Pt3Pd [P63/mmc], (0001) surface, 9.3 Å film
functional: EAM (force field)
γ_surf: 2.01 J/m²

Hf6Fe5Ni [Immm], (001) surface, 13.2 Å film
functional: SevenNet-0 (machine-learned potential)
γ_surf: 2.13 J/m²

(010) ScPtGa surface [Pnma, No. 62], d_slab = 4.3 Å
functional: DFT-HSE06
remark: doubtful: it includes the strain energy of another functional's geometry
γ_surf: 1.63 J/m²

(11-20) CdInPS surface [R3m, No. 160], d_slab = 8.3 Å
functional: DFT-PBEsol
γ_surf: 0.55 J/m²

(001) pyrite-type PtO2 surface, d_slab = 7.4 Å
functional: DFT-HSE06
remark: doubtful: it includes the strain energy of another functional's geometry
γ_surf: 2.10 J/m²

(10-10) ZrCu3 surface [P63/mmc, No. 194], d_slab = 9.7 Å
functional: DFT-PBEsol
γ_surf: 1.62 J/m²

MgTi2C [R-3m], (11-20) surface, 4.6 Å film
functional: AM05
remark: doubtful: it includes the strain energy of another functional's geometry
γ_surf: 2.33 J/m²

(010) ordered Cd0.25Zn0.75Se0.5Te0.5 surface [Cm, No. 8], d_slab = 6.3 Å
functional: r²SCAN+D3(BJ)
γ_surf: 0.44 J/m²

GaAl4P4As [Imm2], (100) surface, 7.8 Å film
functional: SevenNet-0 (machine-learned potential)
γ_surf: 0.76 J/m²

(100) MgCu5 surface [C2/m, No. 12], d_slab = 11.6 Å
functional: DFT-PBEsol
γ_surf: 1.85 J/m²

CsCuF3 [P4/mbm], (101) surface, 10.0 Å film
functional: CHGNet 0.3.0 (machine-learned potential)
γ_surf: 0.21 J/m²

NbRh2Zn [I4/mmm], (100) surface, 8.1 Å film
functional: DFT-PBEsol
γ_surf: 2.54 J/m²

(11-20) NiSiP2 surface [P3m1, No. 156], d_slab = 5.2 Å
functional: HSE03
remark: doubtful: it includes the strain energy of another functional's geometry
γ_surf: 0.90 J/m²

La2NiRuO6 [P21/c], (010) surface, 11.3 Å film
functional: r²SCAN+rVV10
remark: doubtful: it includes the strain energy of another functional's geometry
γ_surf: 1.60 J/m²

(0001) Ti2TaMo2 surface [R-3m, No. 166], d_slab = 9.2 Å
functional: LDA (VWN)
remark: doubtful: it includes the strain energy of another functional's geometry
γ_surf: 2.56 J/m²

InGaPSb [Pmm2], (100) surface, 18.9 Å film
functional: rev-vdW-DF2
remark: doubtful: it includes the strain energy of another functional's geometry
γ_surf: 0.41 J/m²